compound	case	method	nearest-neighbor distance from the molecule's Hf to inhibitor H [Å]	h(Hf) of the precursor above the uppermost heavy atom of the unperturbed layer [Å]	adsorbate net charge from Bader analysis [e]
bare W(110) slab	HfCl4 adsorbed on a full inhibitor layer of 1-hexene (bound by BuCHCH2 → C6H11* + ½ H2; 3.4 per nm²), A = 1.48 nm² per cell	r2SCAN+rVV10	3.26	0.5	-0.03